Simulation summary

Ca,Ta-codoped polar orthorhombic HfO2 (Pca2₁) with 3.12% Ca and 6.25% Ta on the cation sites, zero stress, single Hf29Ta2CaO64 SQS, single domain, axis 1 ∥ long axis, axis 3 ∥ P (fluorite reference); HSE06 hybrid DFT (remark: not checked against measurements); piezoelectric coefficient d33 -1.5 pm/V; piezoelectric coefficient d31 -4.5 pm/V; piezoelectric coefficient d32 -1.5 pm/V; piezoelectric coefficient d15 -3.4 pm/V; piezoelectric coefficient d24 5.9 pm/V; effective thin-film piezoelectric constant d33,f, clamped in plane, along c -3.15 pm/V
rutile TiO2 with 2 Ti replaced by Zn and 4 by Sb in a supercell of 12 formula units, lowest arrangement found, stress-free, space group Cmmm, the ideal rutile cell's axes a ≤ b; DFT-LDA (remark: the same calculation in PBEsol on the r2SCAN+rVV10 structure missed its lab check); optical dielectric constant along the a axis 5.54; relative permittivity at optical frequencies for E ∥ b 5.54; ε∞ (E ∥ c) 6.29
HZO in Pc, no. 7, O vacancy adjacent to La incorporated on the Hf sublattice, polar orthorhombic phase, Hf and Zr in alternate (001) planes, charge -1, on the O site with 2 Hf at 2.04 to 2.13 Å and 1 Zr at 2.17 Å, atom: O with 2 Zr at 2.10 to 2.24 Å, 1 Hf at 2.15 Å and 1 La at 2.47 Å, 2.5 Å from the defect; r2SCAN meta-GGA (remark: the vacancy's electrons may be shared out unevenly); net Bader charge on O in the ground state -1.34 e; O Bader charge variation ΔQ with respect to the perfect lattice 0.00 e
niobium disilicide in P6_222, no. 180, Pd incorporated on the Nb sublattice; PBEsol on r2SCAN geometries (remark: not checked against measurements); Pd impurity formation energy, referenced to bulk Pd and bulk Nb 1.79 eV
Zn on Al's site near the interface of amorphous Al2O3 on amorphous InGaZn4O7, 1.9 Å into the amorphous Al2O3 from interface 2, at a site bonded to 5 O; HSE06 hybrid DFT (remark: one site in one model; a metastable level; the glass itself may hold the carrier; not converged with the cell's size; this method missed its lab check); 0/-1 CTL referenced to the VBM of amorphous InGaZn4O7 0.59 eV; CTL (0/-1) depth below the a-InGaZn4O7 CBM 1.89 eV; 0/-1 CTL referenced to the VBM of amorphous Al2O3 0.58 eV; CTL (0/-1) depth below the a-Al2O3 CBM 4.86 eV
amorphous In-Ga-Zn oxide (In:Ga:Zn = 1:3:2), O atom (bonded to 2 Ga and 2 Zn at 1.84 to 2.16 Å), defect-free, quenched sample 6; r2SCAN meta-GGA (remark: such values missed their lab check; a learned potential made the glass); nuclear quadrupole coupling constant C_Q of ¹⁷O -2.78 MHz; electric-field-gradient (EFG) asymmetry η 0.85
α-cristobalite SiO2(101) with 4.9 single silanols per nm², reaction O-SiMe(NMe2)2* + H2O → O-SiMe(NMe2)(OH)* + HNMe2 (co-reactant's ligand exchange; following O-H* + SiMe(NMe2)3 → O-SiMe(NMe2)2* + HNMe2; the grafted Si is bonded to one O of the surface), 1.63 nm² cell; r2SCAN+rVV10; vibrational zero-point contribution to the energy barrier from the adsorbed state 0.03 eV; zero-point energy correction to the transition-state energy relative to the separated reactants 0.13 eV; ZPE contribution to the adsorption energy of the intact reactant 0.10 eV; ZPE contribution to ΔE_rxn (separated products relative to separated reactants) 0.17 eV
homogeneous gas-phase protolytic reaction between SiF3NH2 and NH3 producing SiF2(NH2)2 and HF; ωB97M-V//ωB97X-D3(BJ); Eckart tunneling correction factor for the highest transition state at 100 °C 1.4; Eckart tunneling correction factor for the highest transition state at 200 °C 1.2; Eckart tunneling correction factor for the highest transition state at 300 °C 1.2; Eckart tunneling correction factor for the highest transition state at 400 °C 1.1
wurtzite GaN with Zn on 12.5% of the cation sites and Sn on 12.5% of the cation sites, stress-free, one quasi-random Ga36Zn6Sn6N48 cell, uniform polarization reversal through the layered hexagonal structure; DFT-LDA (remark: not checked against measurements); polarisation switching barrier 398.9 meV per formula unit; relative energy of the reversed state (initial state = 0, dopants not redistributed) -2.5 meV per formula unit; ferroelectric polarization Ps along c, half of the total reversal 2P_s 131.9 μC/cm²
the reactant complex of the gas-phase protolysis InFI2 + HI → InI3 + HF, singlet; ωB97X-D3(BJ); d(H–F) for the bond formed by the reaction 2.48 Å; H-F MBO (bond formed on reaction) 0.00
Si(111), with one H on each top Si atom, etch step (*Si)3Si(OCH3) + HCl(g) → (*Si)2SiCl(OCH3) + *SiH (HCl breaking the Si-Si back bond), 1.15 nm² cell; RPBE//r2SCAN+rVV10 (remark: not checked against measurements); adsorption energy of the pre-reaction complex (negative if exothermic) -0.04 eV; ΔE (separated reactants → product) 0.51 eV
non-polar orthorhombic (Pbcn) Hf0.75Zr0.25O2 with Ga on 6.25% of the cation sites and compensating vacancies on 1.56% of the O sites, stress-free, one quasi-random Hf23Zr7Ga2O63 cell; HSE06 on r2SCAN+rVV10 geometries (remark: not checked against measurements); highest occupied state relative to that of the ferroelectric Pca2_1 phase (anion alignment) -0.30 eV; CBM position referenced to the CBM of the polar Pca21 phase, using anion alignment -0.17 eV
TiN(001)/a-Ta2O5/TiN(001) stack with 5.2 extra O atoms per nm², Ta atom (bonded to 6 O at 1.87 to 2.18 Å; bonded to the added O; 3.2 Å into the amorphous Ta2O5 from the electrode's outer plane) at interstitial O (1.8 Å into the amorphous Ta2O5 from the electrode's outer plane) in a stack; PBEsol ΔSCF on r2SCAN geometries (remark: atoms' shifts narrowly missed their lab check; one small model of the interface; includes a wider rearrangement of the stack; without the defect, a final state screened by an electron from the metal, up to 1 eV under the poorly screened one; a final state screened by an electron from the metal, up to 1 eV under the poorly screened one); Ta 4f core-level shift relative to the same atom in the defect-free structure -0.03 eV; Ta 4f core-level shift in the initial-state approximation, with respect to the same atom in the absence of the defect 0.03 eV; ΔEB^final(Ta 4f), screening term only, vs. the same atom without the defect -0.06 eV
a-Al2O3 with 7.2 F/nm², ligand transfer F* + Zn(CH3)2 → CH3* + ZnF(CH3), which hands CH3 to a top Al atom (originally bonded to 2 O and 2 F), 1.11 nm² supercell; ωB97M-V//r2SCAN+rVV10 (remark: r2SCAN+rVV10 missed its lab check on barriers; a more strongly bound state lies off this path; one patch of a glass that a learned potential made; the surface is metastable, as it has a lower form); maximum energy climb along the path through desorption, from any state to a later one 1.72 eV
In-Ga-O in the amorphous phase (In:Ga at. ratio 1:2), O atom (bonded to 1 In and 2 Ga at 1.83 to 2.36 Å), pristine, quenched model 3; r2SCAN meta-GGA (remark: such values missed their lab check; a learned potential made the glass); nuclear quadrupole coupling constant C_Q of ¹⁷O 5.19 MHz; electric-field-gradient (EFG) asymmetry η 0.68
C on Si's site near the interface of SiO2 on the polar faces of 4H-SiC, 4.9 Å into the amorphous SiO2 from interface 1, the Si face, (0001), of 4H-SiC against SiO2, at a site bonded to 4 O; HSE06 hybrid DFT (remark: one site in one model); integrated spin density in charge state 0 0.00 Bohr magnetons; d(C–O), shortest bond of the C atom, q = 0 1.374 Å; IAO partial charge on C (charge state 0) 0.81 e
CH3CH2OH* decomposition to CH3CH2O* and H* on the (0001) face of ruthenium carrying 2.5 acetylacetonate groups per square nanometer, 1.59 nm² cell, acac: acetylacetonate; RPBE//rev-vdW-DF2 (remark: the barrier may be too high, as the path starts above the reactants' lowest state; any barrier to entering the layer is left out); ETS − E(gas-phase reactant) 1.00 eV
SiH2F* scission to SiH2* + F* on Si-terminated ZrSi2 (021) (axis convention c < a < b); rev-vdW-DF2 (remark: not checked against measurements); ΔrE for separately adsorbed species -0.16 eV
gaseous P(NMe2), name: (dimethylamido)phosphorus; G0W0@ωB97X-D3(BJ)//ωB97X-D3(BJ); ionization energy of occupied level 7, counted from the highest, degenerate levels grouped 16.0 eV; ionization energy of occupied level 8, counted from the highest, degenerate levels grouped 16.3 eV; ionization energy of occupied level 9, counted from the highest, degenerate levels grouped 18.2 eV
ditantalum silicide in I4/mcm, no. 140, substrate-free layer, 1.16 nm thick, parallel to the (110) plane, 11 atomic planes, Ta termination top and bottom, bulk-truncated d12(Ta–Si) = 0.75 Å, 300 K, I ∥ [001]; PBEsol on rescaled r2SCAN geometries (remark: not checked against measurements); ballistic Landauer conductance per unit width at μ − EF = -0.2 eV 8.68 G₀/nm; ballistic Landauer conductance per unit width at μ − EF = -0.1 eV 9.78 G₀/nm; ballistic Landauer conductance per unit width at μ − EF = +0.1 eV 10.0 G₀/nm; ballistic Landauer conductance per unit width at μ − EF = +0.2 eV 8.93 G₀/nm
*AlH2(CH3) → *AlH(CH3) + *H on NiAl(100) (Al-terminated); optB88-vdW//rev-vdW-DF2 (remark: the same calculation in rev-vdW-DF2 missed its lab check); intrinsic activation energy of the surface step, from the adsorbed reactant 0.38 eV; ETS − E(gas-phase reactant) -2.36 eV
GeH(SiH3)2-OH + OH⁻ Ge-O bond-cleavage step in water, on a cluster model of SiGe, associative pathway, 3 additional explicit waters, etchant concentration 1 mol/L; PBE0-D3(BJ)/SMD//B3LYP-D4 (remark: this method missed its lab check); Gibbs free energy barrier at 25 °C (largest rise from the reactants or any preceding minimum) 40.9 kJ/mol; log10 of the reaction rate per bond in 1/s from the Eyring equation at 25 °C with 1 M etchant 5.6
solution-phase oxidation by HO2⁻ of the Ge–Si linkage in Ge(OH)F2–SiH3 (a cluster mimicking SiGe, with water as solvent), 3 further explicit waters, etchant at 1 mol/L, a second alternative to the lowest path found, multistep oxidation; ωB97M-V/C-PCM//B3LYP-D4 (remark: this method missed its lab check; ωB97M-V's barriers for Ge and SiGe are far above those from measured etch rates); Gibbs free energy barrier at 25 °C (largest rise from the reactants or any preceding minimum) 136.6 kJ/mol
Be in P63/mmc, in shear on (0001) along [2-1-10], other stresses relaxed; r2SCAN meta-GGA; stored elastic energy under 17.5% shear deformation 110.8 meV atom⁻¹; stored elastic energy under 19.2% shear deformation 128.1 meV atom⁻¹; stored elastic energy under 21% shear deformation 144.5 meV atom⁻¹
B1-phase Zn0.67Mg0.33O with La occupying 12.5% of the cation sites and 6.25% of the cation sites vacant for charge compensation, zero stress, one Zn23Mg16La6O48 special quasirandom structure (SQS); DFT (PBEsol) (remark: not checked against measurements); a 4.416 Å
hydrolytic cleavage of the zinc–sulfur bond of the ZnS model compound Zn(OH)(H2O)2-SH by H2O in an aqueous medium, hydrolysis in pure water, 3 additional explicit water molecules; ωB97M-V/C-PCM//B3LYP-D4 (remark: this method missed its lab check; the metal has fewer neighbors than in many solids, so may react far more easily than its film; the metal may hold too few waters; ωB97M-V's barriers on metals are below measured ones); Gibbs free energy barrier at 25 °C (largest rise from the reactants or any preceding minimum) 62.9 kJ/mol; log10 of the per-bond transition state theory rate in s⁻¹ at 25 °C in pure H2O 1.8
gaseous Ni(CO)2(NMe3), name: dicarbonyl(trimethylamine)nickel; G0W0@ωB97X-D3(BJ)//ωB97X-D3(BJ) (remark: not checked against measurements); ionization energy of occupied level 7, counted from the highest, degenerate levels grouped 13.7 eV; ionization energy of occupied level 8, counted from the highest, degenerate levels grouped 14.0 eV; ionization energy of occupied level 9, counted from the highest, degenerate levels grouped 14.0 eV; ionization energy of occupied level 10, counted from the highest, degenerate levels grouped 14.7 eV; ionization energy of occupied level 11, counted from the highest, degenerate levels grouped 14.8 eV; ionization energy of occupied level 12, counted from the highest, degenerate levels grouped 14.9 eV
one Sr atom on free-standing monolayer 1T-PtS2 with two S vacancies, one in each face and as close as they can be; rev-vdW-DF2 on r2SCAN+rVV10 geometries (remark: not checked against measurements; the empty opening is metastable); energy barrier for passing through the monolayer from the landing site 2.52 eV
monoclinic zirconia, Ag incorporated on the Zr sublattice, charge -2, spin 1/2, about C1 symmetry, nucleus: O with 3 Zr at 2.15 to 2.23 Å and 1 Ag at 2.21 Å, 2.21 Å from the atom with the most spin; r2SCAN on HSE06 geometries (remark: in a test radical the isotropic part was over 25% off the all-electron value); ¹⁷O isotropic hyperfine coupling constant -54.6 MHz; electron–nuclear dipolar coupling constant T for ¹⁷O (A∥ = A_iso + 2T) -21.0 MHz
gaseous TaF4(NiPr2), name: (diisopropylamido)tetrafluorotantalum; ωB97M-V without VV10//ωB97X-D3(BJ); net dipole moment 4.87 D
hydroxylated (0001) surface of hexagonal La2O3 with 10.0 OH groups per square nanometer, band of the antisymmetric Hf-O stretch of O bonded to Hf and three La (mixed with the antisymmetric La-O stretch of O bonded to Hf and three La; one mode per cell) at the reacting site after the step O-H* + O-HfCl3* → (O)2HfCl2* + HCl (earlier: HfCl4 binds at O-H and loses Cl as HCl), 1.2 nm² surface cell; r2SCAN+rVV10 (remark: not checked against measurements; one of several forms of this termination; the product may have lower forms; less sure, as it couples to atoms that were held); out-of-plane IR intensity per cell 0.3 km/mol
product complex of the vapor-phase ligand redistribution WH2(O)F2 + AlH3 → WH3(O)F + AlH2F, singlet state; ωB97X-V; W-F bond length (bond that breaks during the reaction) 3.89 Å; W-F Mayer bond order (bond broken by the reaction) 0.00; Al-H bond length (bond that breaks during the reaction) 3.66 Å; Al-H Mayer bond order (bond broken by the reaction) 0.00; d(W–H) for the bond formed by the reaction 1.69 Å; W-H MBO (bond formed on reaction) 0.93